Computed values

Within r²SCAN on r²SCAN+rVV10 geometries, an unsupported (001) nanosheet comprising 6 cationic layers of t-HfO₂ (P42/nmc) (indexed on a 3.6 × 3.6 × 5.2 Å cell, with 1 NH3 taken up on each face per 25 Å² cell) (remark: not checked against measurements; the film left that phase as it relaxed, and what it became depends on the search) is found to have a surface excess energy per unit area relative to the parent crystal and gaseous NH₃ at 0 K, averaged over both sides of 0.505 J/m^2, an E_rel w.r.t. monoclinic P21/c bulk and NH₃(g) at 0 K of 281.2 meV per cation and a total-energy change on adsorption per NH₃ added to the pristine slab (negative if stabilizing) of -1.555 eV. Within LDA, baddeleyite-type (P21/c) HfO₂ with Sn substituting 6.25% of the cations and uncompensated vacancies on 1.56% of the O sites (stress-free, one quasi-random Hf30Sn2O63 cell) (remark: not checked against measurements) is found to have a mean static relative permittivity at constant strain of 18.2, an average high-frequency dielectric constant ε∞ of 5.12, a lowest principal low-frequency permittivity at constant strain, electronic plus ionic of 14.9, an intermediate principal static dielectric constant (strain-clamped) of 19.0 and a largest principal static dielectric constant at fixed strain of 20.9. Within HSE06 on r²SCAN geometries, an O atom (bonded to 2 In and 1 Ga; 4.00 Å from the defect) at interstitial H (charge -1; as H on metal; nearest metals In at 1.9 Å, In at 1.9 Å, In at 2.9 Å, Zn at 3.3 Å and Ga at 3.4 Å) in amorphous multicomponent oxide with In, Ga and Zn cations in a mole ratio of 2:1:1 (remark: such values missed their lab check; a learned potential made the glass; usually not the lowest form at this charge) is found to have an oxygen-17 quadrupolar coupling C_Q of 5.30 MHz. Within r²SCAN+rVV10//rev-vdW-DF2, AlFI(a) → AlI(a) + F(a) on RhAl(110)-Al/Rh (remark: the same calculation in rev-vdW-DF2 missed its lab check; a pose with a barely broken bond is lower) is found to have a barrier height from the adsorbed reactant to the transition state of 1.10 eV. [TaO(C₆H₄O₂)(OH)₂(H₂O)]⁻(aq) (octahedral, singlet, ligand bound by 2 phenolic O; ligand, in any protonation state: catecholate) was studied in B3LYP-D4/C-PCM with 12 explicit outer waters, where its mean bond length from Ta to the ligand's phenolic O equals 2.092 Å, its ⟨r(Ta–O_oxo)⟩ equals 1.794 angstrom, its d_avg(Ta–OH) equals 1.962 angstrom, its average Ta–Ow bond distance equals 2.405 angstrom, its nHB donated to outer-shell waters equals 4 and its H-bond count with outer waters (solute as acceptor) equals 6. Within HSE06, the H-Sn pair (Hᵢ–Sn_Si) in diamond cubic Si (net spin 0 μB at charge +1 and 1 μB at charge 0, in a metastable form at charge +1) (remark: one charge is never the lowest (negative U)) is found to have an ε(0/1+) − Ev of 0.10 eV and an Ec − ε(0/1+) of 1.04 eV. The reaction Si-O + H2 → Si-H + H-O of one molecule with one Si-O bond in amorphous SiO2 (at one 1.65 Å bond picked for a low transition state, with the attacked Si bonded to 4 O, and the leaving O to 2 Si at an angle of 157° to the bond) was studied in r²SCAN on r²SCAN+rVV10 geometries (remark: barely checked against measurements; a learned potential made the glass; probably about 0.2 eV too low, to judge by coupled cluster on molecules), where its energy of the transition state with respect to the separated reactants (free molecule and glass) equals 2.06 eV and its ETS − E(lowest state of the molecule beside the bond) equals 1.88 eV. Within rev-vdW-DF2, CH₂ adsorbed on the Mo/N-terminated (001) surface of β-Mo₂N is found to have a q_Bader(ads) of -0.83 e, a ΔWF on adsorption, 1.08 nm² per adsorbate of -0.09 eV and a highest harmonic wavenumber of the adsorbate of 2825 1/cm.